the reaction RuCp(CO)2* → RuCp(CO)* + CO* on Ru(0001) was studied in rev-vdW-DF2, where its r(Ru···C) of the scissile bond in the transition structure equals 2.57 Å, its rigid-slab imaginary frequency at the first-order saddle point, given as a positive number equals 140 cm-1, its q$_{Bader}$(ads) at the TS equals -0.50 e and its E$_{ZPE}$(TS) − E$_{ZPE}$(IS) equals 0.00 eV.